Al [Fm-3m], P on Al's site at the 1/2⟨110⟩ 60° dislocation, Burgers vector 1/2⟨110⟩, line along ⟨110⟩, glide plane (111), one defect per 8.5 Å of line by GGA-PBEsol -> distance from P to its nearest atom (in the bulk) 2.74 Å, Löwdin charge of P (in the bulk) -0.02 e